DFT results

Compound, Symmetry, System, Theory, Remark, Result, experiment
MgSn2CdS4, Cmmm, -, PET-OMAD-S (machine-learned potential), -, average volume per atom 21.2 Å3/atom, -
orthorhombic NbV2Si6, No. 21, -, DFT (PBEsol), -, ΔH_f -0.59 eV/atom, -
monoclinic Sb2O5, No. 14, "biaxial ε_∥ = -1.6%, (100) plane", DFT (PBEsol), -, total energy per atom referenced to zero strain 5.467 meV/atom; average in-plane stress (tensile positive) -4.799 GPa, -
LiInSeTe, I212121, +1.5% biaxial strain in the (001) plane, AM05, -, average volume per atom 30.3 Å3/atom, -
trigonal LiAlS2, No. 156, "biaxial ε_∥ = +3%, (0001) plane", PET-OMat-S (machine-learned potential), -, average volume per atom 21.0 Å3/atom, -
triclinic Ag3VO4, No. 2, "(001) biaxial strain, ε_∥ = +3%, ε_⊥ = 0", r2SCAN meta-GGA, -, electron band mass 2.18 m_e, -
monoclinic In4PSb3, No. 8, -, PET-OMAD-S (machine-learned potential), -, Debye temperature (elastic) 196.3 K, -
orthorhombic GeZnSnO4, No. 51, lattice parameters set to CdZnSnO4 values, DFT (PBE), doubtful: the gap is so narrow that the bands may be crossed or inverted, computed smallest direct gap 0.027 eV, -
rhombohedral AgAlTe2, No. 166, -, DFT-LDA, doubtful: it includes the strain energy of another functional's geometry, ΔH_f -0.17 eV/atom, -
hexagonal Li8GeO6, No. 185, -, DFT (PBE), doubtful: it includes the strain energy of another functional's geometry, ΔH_f -1.88 eV/atom, -
ilmenite-type NaNbO3, No. 148, uniaxial strain ε = +1% along [11-20], DFT (PBE), -, computed energy band gap 4.02 eV, "unstrained NaNbO3 (orthorhombic perovskite, Pbcm): band gap = 3.45 eV"
orthorhombic WCrGe2Si2, No. 38, "biaxial ε_∥ = -1%, (100) plane", DFT (PBE), doubtful, density of electronic states g(E) within roughly 0.2 eV on either side of the Fermi level 0.158 states/eV per atom, -
HfZrN2, P-6m2, -1.6% uniaxial strain along [1-100], DFT (PBEsol), -, average transverse strain 0.358 %, -
MnZnPCl, -, 2D form, DFT (PBEsol), not the ground state; doubtful: it includes the strain energy of another functional's geometry, ΔH_f -0.23 eV/atom, -
hexagonal Pd2SeTe, No. 187, "biaxial ε_∥ = +2%, (0001) plane", r2SCAN meta-GGA, -, density of electronic states g(E) within roughly 0.2 eV on either side of the Fermi level 0.553 states/eV per atom, -
tetragonal Eu2MnGa8, No. 123, -, PBE+U, -, ΔH_f -0.26 eV/atom, -